Computed values

Crystal, Symmetry, Theory, Remark, Mixing enthalpy with respect to Cm Al5P2As3 and Cm Al5Sb2As3 [meV atom⁻¹]
Al5SbPAs3, Cm, PW91, doubtful: it includes the strain energy of another functional's geometry, 10.14